A neutral vacancy on the ruthenium sublattice (VRu) (next to 9 Al, 4 Ni and 1 Ru) in Al6NiRu3 in Amm2 (30-atom supercell, referenced to the pure elements) was studied in DFT-LDA (remark: doubtful: it includes the strain energy of another functional's geometry), where its E_form equals 1.65 eV. Within HSE06 hybrid DFT, a neutral magnesium interstitial (Mg(i)) in AuMg2 in Pnma (24 atoms/cell) is found to have a near-Fermi-level density of states (DOS, window half-width ≈ 0.4 eV) of 0.267 states/eV per atom.